First-principles data

r²SCAN on r²SCAN+rVV10 geometries gives a Ta atom (in C8H21N3Ta; bonded to 3 N, and to N of the surface) of the adsorbed product of the step N-Ta(NtBu)(NEt2)2* + NH3 → N-Ta(NtBu)(NH2)(NEt2)* + HNEt2 (earlier: Ta(NtBu)(NEt2)3 binds at N-H and loses NEt2 as HNEt2) on β-Si3N4 (0001) with surface densities of 6.0 nm⁻² for NH2 and 6.0 nm⁻² for NH (coverage 0.67 per nm²) (remark: the product may have lower forms) a Bader charge on Ta in the ground state of 2.46 e, a final-state Bader charge of Ta, including the core-hole charge of 2.23 e and an adsorbate Bader electron gain in the core-hole state (overstates charge transfer) of 0.32.